## α-AlPO4
GGA-PBE results
CBM effective mass: 0.51 m_0

## MnSiCO (space group Cm), -0.75% biaxial strain in the (001) plane
GGA-PBE results
remark: doubtful
CBM effective mass: 1.70 m_0